First-principles data

Task: estimate the HSE06 hybrid DFT result for ordered Sr0.5Ca0.5MoO4 (I-4, #82) (remark: doubtful: it includes the strain energy of another functional's geometry).
Answer: ΔE_mix vs. I41/a CaMoO4 and I41/a SrMoO4 7.394 meV/atom